Formula & Symmetry & System & Functional & Remark & Result \\
\hline
zinc-blende GaAs & F4̄3m, #216 & -1% isotropic strain within the (110) plane & PBE+D3 & - & E(ε) − E(0) 2.187 meV atom⁻¹; mean in-plane normal stress in the tension-positive convention -1.455 GPa \\
CdMn3Te4 & P-3m1 & - & PBE & not the ground state & ΔE_f -0.08 eV/atom \\
Ga₃AlP₂As₂ & Cm, #8 & uniaxially strained by +1.5% along [001] & r²SCAN+D4 & - & static dielectric constant κ 11.7 \\
cubic BaTiO3 & Pm-3m & +5.4% shear strain between [001] and [110] & WC & - & E(ε) − E(0) 14.62 meV atom⁻¹; shear stress τ 6.875 GPa \\